hybrid DFT (HSE06) predicts that a Ga dangling bond (backed by three N) with added Cl near the interface of SiO2 on the polar faces of GaN (0.6 Å into the GaN from interface 1, the Ga face, (0001), of GaN against SiO2) (remark: one site in one model; the passivant doesn't stay bonded at the defect; the defect moves or rebonds away from this site; its depth differs with its charge) has a net spin moment, q = -2 of 0.00 Bohr magnetons, a shortest bond length of the Cl atom, to Ga, charge state -2 of 2.227 Å and a q_IAO(Cl), charge state -2 of -0.21 e.

hybrid DFT (HSE06) gives interstitial O near the interface of amorphous HfO2 on amorphous In2O3 (2.9 Å into the amorphous In2O3 from interface 2, bonded to 1 Hf + 2 In at charge +1, bonded to 4 In at charge -2) (remark: one site in one model; the defect moves or rebonds away from this site; a charge may be bound only by the small cell) a net spin moment, q = +1 of 1 Bohr magnetons, a shortest bond length of the O atom, to In, charge state +1 of 2.081 Å, a q_IAO(O), charge state +1 of -0.81 e and a Hirshfeld spin moment of the O atom carrying the most spin, charge state +1 of 0.59 Bohr magnetons.

hybrid DFT (HSE06) predicts that N on O's site near the interface of amorphous HfO2 on amorphous In3GaZn2O8 (2.6 Å into the amorphous In3GaZn2O8 from interface 1, at a site bonded to 3 In + 1 Zn) (remark: one site in one model) has a net spin moment, q = -1 of 0.00 Bohr magnetons, a shortest bond length of the N atom, to Zn, charge state -1 of 1.904 Å and a q_IAO(N), charge state -1 of -1.16 e.

hybrid DFT (HSE06) gives an O vacancy with 2 N in place of 2 O beside it near the interface of amorphous HfO2 on amorphous SiO2 (1.2 Å into the amorphous HfO2 from interface 1) (remark: one site in one model; involves a charge at which two N have bonded as N2 or its anion; the defect moves or rebonds away from this site) a net spin moment, q = +2 of 0.00 Bohr magnetons.

hybrid DFT (HSE06) predicts that O-deficient site (V_O) with added N close to the a-SiO2/a-InGaZnO4 interface (within non-crystalline SiO2, 5.6 Å from interface no. 1) (remark: one site in one model) has a net spin moment, q = +3 of 2 Bohr magnetons, a shortest bond length of the N atom, to O, charge state +3 of 1.233 Å, a q_IAO(N), charge state +3 of 0.00 e and a Hirshfeld spin moment of the N atom carrying the most spin, charge state +3 of 1.23 Bohr magnetons.

hybrid DFT (HSE06) gives a near-interfacial V_Si center in a Si2N2O-on-Si(001) stack (0.9 Å into the Si from interface 2, at a site bonded to 1 N + 1 O + 2 Si) (remark: one site in one model) a net spin moment, q = +1 of 1 Bohr magnetons, a shortest O–Si separation across the vacancy, charge state +1 of 1.70 Å and a Hirshfeld spin moment of the Si atom carrying the most spin, charge state +1 of 0.52 Bohr magnetons.

hybrid DFT (HSE06) gives K_ad on free-standing ML GaSe (remark: a carrier spreads over the cell; such sites, shapes and spins missed their lab check) a net magnetic moment from spin at q = 0 of 1 Bohr magnetons, a K–Se bond length to the nearest neighbor (q = 0) of 3.30 Å, a perpendicular height of the K atom above the sheet's outermost atomic plane for q = 0 of 2.45 Å and a q_Bader(K), charge state 0 of 0.88 e.

hybrid DFT (HSE06) predicts that a carbon vacancy near the interface of SiO2 with the two polar faces of 4H-SiC in model 3 (Si-coordinated site (CN = 4) in 4H-SiC, d = 3.8 Å from interface 1, (0001) Si face in contact with SiO2) (remark: one site in one model) has a net spin moment, q = +2 of 0.00 Bohr magnetons and a R_min(Si-Si) across the vacancy (charge +2) of 3.23 Å.

hybrid DFT (HSE06) gives a Si dangling bond (backed by three Si) with added Cl near the interface of SiO2 on Si0.75Ge0.25(001) strained to Si (located in Si0.75Ge0.25, interface 2 at a distance of 0.8 Å) (remark: one site in one model) a net spin moment, q = 0 of 0.00 Bohr magnetons, a shortest bond length of the Cl atom, to Si, charge state 0 of 2.056 Å and a q_IAO(Cl), charge state 0 of -0.24 e.

hybrid DFT (HSE06) gives a Si vacancy near the interface of HfO2/SiO2 on Si(110) (2.7 Å into the Si from interface 4, the lower (110) face of Si against SiO2, at a site bonded to 4 Si) (remark: one site in one model) a net spin moment, q = -1 of 1 Bohr magnetons, a R_min(Si-Si) across the vacancy (charge -1) of 2.58 Å and a Hirshfeld spin moment of the Si atom carrying the most spin, charge state -1 of 0.41 Bohr magnetons.

hybrid DFT (HSE06) predicts that a vacant O site near the interface of orthorhombic-phase HfO2(100) on amorphous Al2O3 (2.1 Å into orthorhombic HfO2 from interface 2, site bonded to 3 Hf) (remark: one site in one model) has a net spin moment, q = -2 of 0.00 Bohr magnetons and a R_min(Hf-Hf) across the vacancy (charge -2) of 3.10 Å.

hybrid DFT (HSE06) predicts that O_i point defect near the interface of a-Al2O3 on a-InGa3Zn2O8 (5.4 Å from interface 1 in a-Al2O3, coordinated by 1 Al and 1 O in the 0 charge state and by 3 Al in the -2 charge state) (remark: one site in one model) has a net spin moment, q = -1 of 1 Bohr magnetons, a shortest bond length of the O atom, to Al, charge state -1 of 1.870 Å, a q_IAO(O), charge state -1 of -0.53 e and a Hirshfeld spin moment of the O atom carrying the most spin, charge state -1 of 0.69 Bohr magnetons.

hybrid DFT (HSE06) gives gallium on the arsenic site near the HfO2/GaAs(110) interface (d = 1.1 Å from interface 1 on the GaAs side, upper GaAs (110) face contacting HfO2, 3×Ga + 1×Hf coordination) (remark: one site in one model) a net spin moment, q = +2 of 0.00 Bohr magnetons, a d_min of the Ga atom (bond to Ga, q = +2) of 2.436 Å and a q_IAO(Ga), charge state +2 of 0.21 e.

hybrid DFT (HSE06) predicts that interstitial O near the interface of HfO2 on GaN(0001) (0.3 Å into the GaN from interface 1, the Ga face, (0001), of GaN against HfO2, bonded to 1 Ga + 1 N at charge 0, bonded to 1 Ga + 2 Hf at charge -2) (remark: one site in one model; the defect moves or rebonds away from this site; its depth differs with its charge) has a net spin moment, q = -1 of 1 Bohr magnetons, a shortest bond length of the O atom, to Ga, charge state -1 of 1.870 Å, a q_IAO(O), charge state -1 of -0.76 e and a Hirshfeld spin moment of the O atom carrying the most spin, charge state -1 of 0.44 Bohr magnetons.

hybrid DFT (HSE06) gives an N vacancy with added 2 H near the interface of Al2O3 on GaN(0001) (1.5 Å into the GaN from interface 1, the Ga face, (0001), of GaN against Al2O3) (remark: one site in one model; the passivant doesn't stay bonded at the defect; the defect moves or rebonds away from this site; its depth differs with its charge) a net spin moment, q = +3 of 0.00 Bohr magnetons.

hybrid DFT (HSE06) gives Sn replacing Ga, plus added F, near the interface of an amorphous HfO2 layer on amorphous InGaZnO4 (within non-crystalline InGaZnO4, 1.1 Å from interface no. 1) (remark: one site in one model) a net spin moment, q = 0 of 0.00 Bohr magnetons.